DFT results

At the RPBE ΔSCF on r2SCAN+rVV10 geometries level, a Cl atom (bonded to Al) of intact adsorbed AlCl3 on adsorbate-free Cu (111) facet (adsorbed at an areal density of 1.14/nm²) (remark: not checked against measurements) shows a core-level Cl 2p3/2 binding-energy shift (relative to Cl bonded to Al in gaseous AlCl3, after adding the adsorbate-free surface's work function) of -3.27 eV.

At the PBEsol ΔSCF on r2SCAN+rVV10 geometries level, a Cl atom (in Cl4Ta; bonded to Ta; accepting an H bond from O; one of 4 alike) of the adsorbed product of the step O-H* + TaCl5 → O-TaCl4* + HCl on hydroxylated α-Al$_2$O$_3$(0001) surface with 15.3 bridging OH groups per nm² (adsorbed at an areal density of 0.73/nm²) (remark: not checked against measurements; the product may have lower forms) shows a core-level Cl 2p3/2 binding-energy shift (relative to Cl bonded to Ta in gaseous TaCl5, the mean over its unlike such atoms) of -3.47 eV.